Computed values

| formula | symmetry | case | theory | remark | result |
|---|---|---|---|---|---|
| CrIr3 | Pm-3m | (111) surface, 8.7 Å film | mBEEF | doubtful | work function 5.4 eV |
| orthorhombic Ag3AsSe4 | Pmn2_1, No. 31 | - | r²SCAN | - | mean electron effective mass 0.11 electron masses |
| tetragonal MgRuFeP2 | I-4m2, No. 119 | neutral missing Ru atom (VRu), 25-atom cell, μi = μi(pure element) | LAK | doubtful: it includes the strain energy of another functional's geometry | formation energy 1.3 eV |
| rock-salt niobium carbide | Fm-3m, No. 225 | Nb-site Sc (ScNb), 1 of 16 replaced | r²SCAN | - | density of states within about 0.4 eV of the Fermi level 0.350 states/eV per atom |